{"compound": "D022 Pd3In", "system": "Ge_{In}, 1 out of 8", "method": "PBEsol", "density of states within about 0.4 eV of the Fermi level [states/eV per atom]": 0.540}